We ran rev-vdW-DF2 on HCOOH adsorbed on Rh(211) precovered with 1.7 (EtCp) per nm² (1.78 nm² cell) and found that its shortest O-Rh distance (adsorbate O, surface Rh) is 2.15 Å, its longest O-C bond length in the adsorbate is 1.31 Å, its d(C–H) in the adsorbate is 1.10 Å and its d(O–H) in the adsorbate is 1.03 Å.